{"formula": "LaZnAlP2O", "sg": "P6_3mc", "xc": "HSE06", "magnetic moment per atom [μB per atom]": 0.00}
{"formula": "Li4PdAu3", "sg": "Im-3m", "xc": "r²SCAN", "magnetic moment per atom [μB per atom]": 0.00}
{"formula": "Li3Au2Sn2", "sg": "P-4m2", "xc": "r²SCAN", "magnetic moment per atom [μB per atom]": 0.00}
{"formula": "ordered MgCuSn0.5Ge0.5", "sg": "P-4m2", "xc": "r2SCAN+rVV10", "magnetic moment per atom [μB per atom]": 0.00}
{"formula": "K2NiH4", "sg": "I4/mmm", "xc": "r²SCAN", "magnetic moment per atom [μB per atom]": 0.00}
{"formula": "ZnSi2PN5", "sg": "P2_1", "xc": "r²SCAN", "magnetic moment per atom [μB per atom]": 0.00}
{"formula": "YMg9", "sg": "P-6m2", "xc": "r²SCAN", "magnetic moment per atom [μB per atom]": 0.00}
{"formula": "Ir3ZnGa4", "sg": "P-4n2", "xc": "r²SCAN", "magnetic moment per atom [μB per atom]": 0.00}
{"formula": "Al2CS", "sg": "P-3m1", "xc": "HSE06", "magnetic moment per atom [μB per atom]": 0.00}
{"formula": "Ge5Si3S16", "sg": "P1", "xc": "optB86b-vdW", "magnetic moment per atom [μB per atom]": 0.00}
{"formula": "Sc25Pt4Au21Sn21Sb4", "sg": "R3m", "xc": "r2SCAN+rVV10", "magnetic moment per atom [μB per atom]": 0.00}
{"formula": "SO2Cl2", "sg": "Fdd2", "xc": "HSE06+D3", "magnetic moment per atom [μB per atom]": 0.00}
{"formula": "NbAu4", "sg": "I4/m", "xc": "r²SCAN", "magnetic moment per atom [μB per atom]": 0.23}
{"formula": "HeSi", "sg": "Fd-3m", "xc": "r²SCAN", "magnetic moment per atom [μB per atom]": 0.00}
{"formula": "AsTe2", "sg": "P2_1/c", "xc": "r2SCAN+D4", "magnetic moment per atom [μB per atom]": 0.00}
{"formula": "Cu14ZnSi4", "sg": "I-42d", "xc": "r²SCAN", "magnetic moment per atom [μB per atom]": 0.00}
{"formula": "LuNiO3", "sg": "P21/c", "xc": "r2SCAN+U", "magnetic moment per atom [μB per atom]": 0.20}
{"formula": "Cs4Hf3O7(O2)", "sg": "P2_1/m", "xc": "r²SCAN", "magnetic moment per atom [μB per atom]": 0.00}
{"formula": "Zr3Nb2N6", "sg": "P6_3/mmc", "xc": "HSE06", "magnetic moment per atom [μB per atom]": 0.00}
{"formula": "WSi2", "sg": "P2/m", "xc": "r²SCAN", "magnetic moment per atom [μB per atom]": 0.00}
{"formula": "MnOs", "sg": "Pm-3m", "xc": "r²SCAN", "remark": "the magnetic order is undecided", "magnetic moment per atom [μB per atom]": 1.51}
{"formula": "AgGaAl4", "sg": "Cmcm", "xc": "optB86b-vdW", "magnetic moment per atom [μB per atom]": 0.00}
{"formula": "Ra2TiSnO6", "sg": "Fm-3m", "xc": "HSE06", "magnetic moment per atom [μB per atom]": 0.00}
{"formula": "BiNbO4", "sg": "Pnna", "xc": "HSE06", "magnetic moment per atom [μB per atom]": 0.00}
{"formula": "CsBiSc2O6", "sg": "R-3", "xc": "r²SCAN", "magnetic moment per atom [μB per atom]": 0.00}
{"formula": "Hg2Si3S8", "sg": "P-4", "xc": "r2SCAN+rVV10", "magnetic moment per atom [μB per atom]": 0.00}
{"formula": "Ag3VO4", "sg": "I-42m", "xc": "r²SCAN", "magnetic moment per atom [μB per atom]": 0.00}
{"formula": "LiAg3", "sg": "Pm-3m", "xc": "r²SCAN", "magnetic moment per atom [μB per atom]": 0.00}
{"formula": "Ra4Pb3Sn", "sg": "Pmm2", "xc": "r²SCAN", "magnetic moment per atom [μB per atom]": 0.00}
{"formula": "B5CN4", "sg": "Immm", "xc": "r²SCAN", "magnetic moment per atom [μB per atom]": 0.00}
{"formula": "As3Te4", "sg": "R-3m", "xc": "vdW-DF-cx", "magnetic moment per atom [μB per atom]": 0.00}
{"formula": "GeSb2Te", "sg": "P6_3mc", "xc": "r2SCAN+rVV10", "magnetic moment per atom [μB per atom]": 0.00}